Calculated properties

PBE+D3(BJ) run on PdNb2S3Se3 in #8 finished: electronic DOS in a window of about ±0.2 eV centered on the Fermi energy = 0.175 states/eV per atom